DFT results

| Compound | Space group | System | expt. | Functional | Result |
|---|---|---|---|---|---|
| theta-alumina | - | Mg atom occupying an Al lattice site | Al2O3 (phase not stated): defect level above the valence band = 0.7 eV (for Mg, acceptor on Al site, hole release energy) | PBE0 | (1+/0) thermodynamic transition level above the valence band edge 0.56 eV; (0/1−) thermodynamic transition level above the valence band edge 0.95 eV |
| zavaritskite (BiOF) | P4/nmm | (101) surface, ending in F over O, from the bulk band edges | - | DFT (r2SCAN) | valence band maximum below the vacuum level 7.00 eV |